Simulation summary

| compound | symmetry | case | method | remark | result |
|---|---|---|---|---|---|
| ordered Sn0.5Ge0.25Si0.25 | Pmm2 | uniaxial strain ε = +1% along [001] | GFN1-xTB (tight binding) | - | energy relative to the unstrained cell 0.412 meV/atom; uniaxial stress, positive in tension 0.421 GPa |
| AlCu | P-6m2 | uniaxial strain ε = +2% along [1-100] | MACE-MPA-0 (machine-learned potential) | - | energy relative to the unstrained cell 1.961 meV/atom; uniaxial stress, positive in tension 2.298 GPa |
| zeta′-Au5Sn | - | (10-10) in-plane biaxial strain of +0.8% | DFT (PBEsol) | doubtful | energy relative to the unstrained cell 0.860 meV/atom |
| MgO6SnZn3 | R3m | uniaxial strain ε = -1% along [1-100] | DFT (PBE) | - | energy relative to the unstrained cell 0.485 meV/atom; uniaxial stress, positive in tension -1.193 GPa |
| Cr4AlSnC2 | P-6m2 | -1.2% biaxial strain in the (0001) plane | PET-OMat-S (machine-learned potential) | - | energy relative to the unstrained cell 2.810 meV/atom; mean in-plane stress, positive in tension -3.120 GPa |
| ZrO2 | P42/nmc | +3.6% biaxial strain in the (001) plane | rigid-ion Morse (force field) | doubtful | energy relative to the unstrained cell 61.48 meV/atom; mean in-plane stress, positive in tension 23.23 GPa |
| AlAs3Ga3Sb | Cm | uniaxial strain ε = -0.8% along [001] | GFN1-xTB (tight binding) | - | energy relative to the unstrained cell 0.366 meV/atom; uniaxial stress, positive in tension -0.589 GPa |
| europium monotelluride | Fm-3m | uniaxial strain ε = +1% along [111] | PET-OMat-S (machine-learned potential) | - | energy relative to the unstrained cell 0.400 meV/atom; uniaxial stress, positive in tension 0.378 GPa |
| cubic strontium titanium trioxide | - | (110)-plane biaxial strain: -3.6%, cell clamped out of plane | MACE-MPA-0+D3(BJ) (machine-learned potential) | - | energy relative to the unstrained cell 46.14 meV/atom; mean in-plane stress, positive in tension -18.64 GPa |
| GeSi3C3Sn | Pmm2 | -3% uniaxial strain along [100] | PET-MAD-S 1.6 (machine-learned potential) | - | energy relative to the unstrained cell 10.72 meV/atom; uniaxial stress, positive in tension -8.839 GPa |
| MoSTe | R3m | (0001) in-plane biaxial strain of -2.4% | rev-vdW-DF2 | - | energy relative to the unstrained cell 16.47 meV/atom; mean in-plane stress, positive in tension -5.248 GPa |
| La4N3F3 | P2/m | -4.5% biaxial strain in the (001) plane | PET-MAD-S 1.6 (machine-learned potential) | - | energy relative to the unstrained cell 29.45 meV/atom; mean in-plane stress, positive in tension -5.956 GPa |
| zinc tin trioxide | P2/c | (001)-plane biaxial strain: -3%, cell clamped out of plane | DFT (r2SCAN) | - | energy relative to the unstrained cell 23.07 meV/atom; mean in-plane stress, positive in tension -11.81 GPa |
| SiGe | Pm | -2% uniaxial strain along [001] | GFN1-xTB (tight binding) | - | energy relative to the unstrained cell 3.073 meV/atom; uniaxial stress, positive in tension -2.111 GPa |
| ZrSb2 | Fddd | -2.25% biaxial strain in the (100) plane, other dimensions held | DFT (PBE) | doubtful | energy relative to the unstrained cell 16.67 meV/atom |
| BiCa4OP | I4mm | (100) in-plane biaxial strain of -0.5% | DFT (PBE) | - | energy relative to the unstrained cell 0.401 meV/atom; mean in-plane stress, positive in tension -0.526 GPa |